Computed values

MgHg4S5 (space group I-4m2), hole transport / HSE06+SOC / Seebeck coefficient at 900 K (doping 1e+18 per cm³): 598 μV/K / Seebeck coefficient at 900 K (doping 1e+19 per cm³): 501 μV/K / Seebeck coefficient at 900 K (doping 1e+20 per cm³): 306 μV/K / Seebeck coefficient at 900 K (doping 1e+21 per cm³): 131 μV/K
Ba3YB9O18 (space group P6_3/m), n-type carriers / r2SCAN+SOC / Seebeck coefficient at 900 K (doping 1e+21 per cm³): -29 μV/K